clean Mo(110), surface Mo atom (bonded to H and 10 Mo, and to 2 C of the adsorbate; 0.1 Å above the adsorbate-free surface's top heavy atom) beside intact adsorbed (2,4-dimethylpentadienyl)(ethylcyclopentadienyl)ruthenium, coverage 0.89 × 10¹⁴ cm⁻² by r2SCAN on r2SCAN+rVV10 geometries (remark: partly dissociated, with a bond stretched by over 18%) → Mo Bader charge (ground state) 0.26 e, net Bader charge of the core-ionized molybdenum atom, core-hole charge included -0.17 e